ordered In₀.₂Ga₀.₂Al₀.₆P in R3m by r²SCAN -> formation energy per atom -0.60 eV atom⁻¹
MAX-phase Ti₂GaC, B(C) center, 1 of 8 replaced by HSE -> electronic DOS in a window of about ±0.4 eV centered on the Fermi energy 0.286 states/eV per atom
ordered Hf₂.₅Ti₀.₅CN₂ in C2/m, Zr(Hf) center (site 2 of 3), Zr doping level: 20% by rSCAN -> electronic DOS in a window of about ±0.4 eV centered on the Fermi energy 0.276 states/eV per atom
Hf₂Zr₃N₄(101̄0) surface in P3̄m1, 8.3 Å thick layer by HSE -> electronic DOS in a window of about ±0.2 eV centered on the Fermi energy 0.396 states/eV per atom
Co₇Al₁₂ in P1̄ by MS1 -> electronic DOS in a window of about ±0.4 eV centered on the Fermi energy 0.511 states/eV per atom
V₄W₃ in I4/mmm by r²SCAN -> electronic DOS in a window of about ±0.2 eV centered on the Fermi energy 0.991 states/eV per atom
HfZrTiS₆, Cl(S) center (next to 2 Hf and 1 Zr) in a sheet, Cl doping level: 3.33% by GGA-PBEsol -> net spin magnetization integrated over the cell 0.998 μB, highest spin magnetic moment among all atomic sites 0.122 μB
TiW₂NbO₈(010) surface in Imm2, 3.4 Å thick layer by MACE-MPA-0 (machine-learned potential) -> surface formation energy 0.83 J m-2